Formula; Space group; Case; Theory; Remark; γ_surf [J/m2]
MoZrSi; #62; (0 0 1) face, 4.1 Å film; MS-B86bl; doubtful: it includes the strain energy of another functional's geometry; 2.50